First-principles data

Within r²SCAN+rVV10, the reaction B-N + HBr → B-Br + H-N of one molecule with one B-N bond in a-BN (sp²) (for one 1.46 Å B–N linkage taken as typical, its attacked B starting with 3 bonds to N and its outgoing N with 3 to B at 121° and 129° to the linkage, once the molecule has reacted) (remark: the glass is a bond-switching model; the molecule splits at another bond first; the attacked bond doesn't fully break) is found to have a Bader charge of the attacked B of 2.15 e, a Bader charge of the leaving N of -1.93 e, a Bader charge of the molecule's Br of -0.62 e and a Bader charge of the transferred H of 0.42 e.